First-principles data

[hybrid DFT (HSE06)] Fe5Co2Pt2Ni (P4mm), (110)-oriented surface, 3.8 Å thin film (remark: doubtful: it includes the strain energy of another functional's geometry): surface energy = 2.15 J/m²
[HSEsol+SOC] RbNaMgO2, (001) surface slab, thickness t ≈ 9 Å (ordered-cell indices), Tl substitution at the outermost Rb sites: electron affinity = 1.75 eV